| crystal | space group | method | remark | threshold energy for direct absorption of 1 per micrometer [eV] | calculated energy difference ΔE (absorption onset minus band gap) [eV] | threshold energy for direct absorption of 10 per micrometer [eV] | direct absorption coefficient at 589 nm [per μm] | ideal solar cell efficiency for a 0.5 μm thick absorber with direct absorption only [%] |
|---|---|---|---|---|---|---|---|---|
| Cs3Fe2Cl9 | P63/mmc | r²SCAN+U+rVV10 shifted to the HSE06 gap | - | 3.31 | 0.15 | 3.43 | 0.00 | 2.2 |
| Cs2LaBiS4 | P2/m | r²SCAN+rVV10 shifted to the HSE06 gap | - | 3.04 | 0.47 | 3.53 | 0.00 | 3.6 |
| Ca4Al2(CO3)(OH)12·5H2O | P1 | r²SCAN+rVV10 shifted to the HSE06 gap | - | 6.79 | 0.30 | 8.32 | 0.00 | 0.0 |
| GaPaCl₅ (gallium protactinium chloride) | C2/c | r²SCAN+rVV10 shifted to the HSE06 gap | - | 4.49 | 1.20 | 5.77 | 0.00 | 0.4 |
| scheelite-type LiBiMo₂O₈ | I4̄ | r²SCAN shifted to the HSE06 gap + spin-orbit coupling | - | 3.74 | 0.49 | 3.76 | 0.00 | 0.4 |
| C11H11BrO2S | Cc | r²SCAN+rVV10 shifted to the HSE06 gap | - | 4.46 | 0.00 | 4.47 | 0.00 | 0.0 |
| PS₂ | C2 | r²SCAN+rVV10 shifted to the HSE06 gap | - | 3.11 | 0.36 | 3.41 | 0.00 | 3.1 |
| C₁₃H₁₂BrF₃O₂ | P2₁ | r²SCAN+rVV10 shifted to the HSE06 gap | - | 4.13 | 0.02 | 4.22 | 0.00 | 0.0 |
| lithium copper pyrophosphate | C2/c | r²SCAN shifted to the HSE06 gap | - | 4.44 | 0.04 | 5.22 | 0.00 | 0.0 |
| α-manganese molybdate | - | r²SCAN+U shifted to the HSE06 gap | - | 3.67 | 0.13 | 3.84 | 0.00 | 0.7 |
| C₆H₁₁NO | C2/c | r²SCAN+rVV10 shifted to the HSE06 gap | - | 6.21 | 0.15 | 6.40 | 0.00 | 0.0 |
| magnesium indium sulfide | P1̄ | r²SCAN+rVV10 shifted to the HSE06 gap | - | 2.84 | 0.18 | 3.83 | 0.00 | 6.0 |
| SrCaGa₄O₈ (strontium calcium gallium oxide) | Imm2 | r²SCAN shifted to the HSE06 gap | - | 4.51 | 0.14 | 5.30 | 0.00 | 0.0 |
| DyErAg₂O₄ (dysprosium erbium silver oxide) | P3̄m1 | r²SCAN shifted to the HSE06 gap | 4f levels left out | 4.67 | 0.94 | 4.74 | 0.00 | 0.0 |
| paracelsian-type SrGa₂Si₂O₈ | - | r²SCAN shifted to the HSE06 gap | - | 6.69 | 0.73 | 7.28 | 0.00 | 0.0 |
| Na3Tl3CdCl8 | R-3m | r²SCAN+rVV10 shifted to the HSE06 gap | - | 4.68 | 0.85 | 4.81 | 0.00 | 0.0 |